- Rb3ClI2 in No. 164: GGA-PBEsol c13 10.21 GPa, c33 17.40 GPa, c44 10.17 GPa, Poisson's ratio νH in the Hill approximation 0.290, aggregate compressional wave velocity VP 2.440 km/s, shear sound speed (polycrystalline) 1.328 km/s
- trigonal lithium hexafluorozirconate: GW (G0W0 from r2SCAN) theoretical band gap Eg 11.1 eV
- Ca2SnGeSe4 in P2/m, -2.25% biaxial strain in the (001) plane: LDA lowest zone-centre optic mode frequency (negative when imaginary) 54.33 1/cm
- In4BAs3Sb2 in No. 8: HSE theoretical band gap Eg 0.3 eV
- Co4W2NbZrTa4 in No. 38, -0.75% biaxial strain in the (001) plane: r2SCAN+SOC volume per atom 15 Å³ per atom
- Mg2La2Li2Si3Ge in C2: vdW-DF-cx DOS within ~0.2 eV of EF 0.498 states/eV per atom
- Sn2HfS3Se3 in P3m1: r2SCAN+D3(BJ) enthalpy of formation -0.9 eV atom⁻¹
- CNH6F in No. 160: r2SCAN+D3(BJ) (remark: without LO-TO splitting) maximum zone-center phonon frequency (no LO-TO splitting) 3136 1/cm